At the r2SCAN+rVV10 level, one Ar atom in vitreous MgSiO3 (solute at rest in its lowest-energy site in one amorphous cell, centred 2.56 Å from the nearest atom of the solute-free host, minimum solute–host separation r(Ar–Mg) = 2.56 Å) (remark: a learned potential made the glass; bonds of the glass change) shows a Bader charge of Ar of -0.02 e, a largest displacement of an atom of the glass of 0.69 Å and a strain energy of the glass of 0.10 eV.
According to r²SCAN, migration of the Ar interstitial in TiSi2 (Cmcm) (Ar kicks out Si and occupies its site en route, highest-energy saddle for three-dimensional diffusion, (3 Ti + 4 Si)-coordinated Ar, host Si displaced off-site) has a Bader charge of Ar of -0.47 e and a Bader volume of Ar of 13.4 Å³.
According to r²SCAN, interstitial Ar in RhAl (Pm-3m) (ground-state configuration, Ar adjacent to 2 Al and 4 Rh) has a Bader charge of Ar of -0.46 e and a Bader volume of Ar of 13.2 Å³.
At the r²SCAN level, an extra Ar atom in amorphous WN (in one cell, at the most stable site, with nearby atoms W 2.54, N 2.59, N 2.62, N 2.64, N 2.68, W 2.90, W 2.92, W 3.15, W 3.19 Å away) (remark: a most stable site has a host atom moved to another place, and a lower one may have been missed; a learned potential made the glass) shows a Bader charge of Ar of -0.06 e, a rough partial volume of Ar of 12.0 Å³ and a largest displacement of a host atom (one of N) of 1.54 Å.
At the r²SCAN level, Ar trapped at a vacancy of Os in OsAl (Pm-3m) (Ar next to 8 Al and 6 Os) shows a Bader charge of Ar of -0.28 e and a Bader volume of Ar of 15.5 Å³.
At the r²SCAN level, one Ar atom captured by the Ti monovacancy in Ti2N (P42/mnm) (Ar with 4 N and 5 Ti neighbors) shows a Bader charge of Ar of -0.26 e and a Bader volume of Ar of 15.7 Å³.
According to r²SCAN, migration of the Ar interstitial in Ti2AlC (P63/mmc) (on the way Ar takes a site of Al and pushes that atom out, at the highest saddle for diffusion in three dimensions, Ar next to 3 Ti and 1 C and 3 Al, host C displaced off the lattice sites) has a Bader charge of Ar of -0.53 e and a Bader volume of Ar of 15.5 Å³.
According to r2SCAN+rVV10, one Ar atom in vitreous CaMgSi2O6 (at one cell's bottleneck, in a ring of 2 Mg, 4 Si and 6 O atoms, centred 1.27 Å from the nearest atom of the undisturbed glass, closest contact Ar to O 2.69 Å, at the transition state) (remark: a learned potential made the glass; bonds of the glass change; the top is approximate, as no saddle converged) has a Bader charge of Ar of -0.02 e, a largest displacement of an atom of the glass of 1.64 Å and a strain energy of the glass of 1.71 eV.